We ran a mean-field microkinetic model on RPBE//rev-vdW-DF2 (worse than guessing on published processes) on thermal ALD Ru on Ru(10$\bar{1}$5) (precursor Ru(C$_6$H$_6$)(CHD), reactant N$_2$H$_4$) (doses: 10 Pa for 2 s then 100 Pa for 10 s, with 5 s purges, chd: 1,3-cyclohexadiene) (remark: this model missed its lab check; every site acts as a step edge in the model; the precursor already loosens a ligand as it lands; the model has no sink for the precursor's carbon, so any that stays limits growth; self-limited growth; not yet steady) and found that its net growth per cycle (GPC) of Ru at 100 °C is 0.46 atoms/nm².